C$_2$Cs$_2$O$_4$ (P2$_1$/c) / r2SCAN meta-GGA / occupation n_5p per Cs atom 6.0 / DOS-weighted average of E − E$_{VBM}$ over occupied Cs 5p states -6.95 eV / occupation n_2p per C atom 1.9 / DOS-weighted average of E − E$_{VBM}$ over occupied C 2p states -6.46 eV / occupation n_2p per O atom 4.8 / DOS-weighted average of E − E$_{VBM}$ over occupied O 2p states -3.13 eV